First-principles data

RhO(MeCp) adsorbed on Rh(111) / rev-vdW-DF2 / shortest bond from adsorbate Rh to surface Rh 2.57 Å / shortest bond from adsorbate O to surface Rh 2.01 Å / longest Rh-C bond length within the adsorbate 2.25 Å / longest C-C bond length within the adsorbate 1.49 Å / Rh-O bond length within the adsorbate 2.02 Å